Calculated properties

Calculations on RbY2InS4 [P-6m2] (-2% isotropic strain within the (11-20) plane) with DFT (PBEsol) yield a total (electronic + ionic) dielectric constant of 16.3.
Calculations on BaCaTi2O6 [R3] with LDA+U (remark: doubtful) yield a me* of 3.78 m_0.